Calculated properties

Ni2WO4(O2) (Pc) by r2SCAN+U -> volumetric mass density 7.13 g/cm³, energy relative to competing phases 49 meV/atom
Sc2GeSe5 (Imm2) by r2SCAN+rVV10 -> formation enthalpy -1.31 eV per atom
Y4Rh7Ge6 (Cmmm) by r2SCAN meta-GGA -> volumetric mass density 8.60 g/cm³, energy relative to competing phases 91 meV/atom, cohesive energy 5.49 eV per atom, DOS(E_F) 0.49 per eV per atom
Y2O3 (R-3c) by r2SCAN meta-GGA -> electronic dielectric permittivity ε_el (r2SCAN meta-GGA) 3.86; vs observed: Y2O3 (Ia-3): electronic permittivity = 3.64
AuHfTiO5 (Cmm2) by r2SCAN+U -> theoretical E_g 0.41 eV
Sr5O3 (R-3m) by r2SCAN meta-GGA -> magnetization M 0.00 μB/atom
Cr2N (P-31m), (11-21) surface plane by r2SCAN meta-GGA -> surface energy γ 1.73 J m⁻²
ZnFe2Mo2O10 (P3m1) by r2SCAN+U -> largest local moment 3.77 Bohr magnetons, magnetization 0.00 T, min(E_non-FM) − E_FM -250 meV per magnetic atom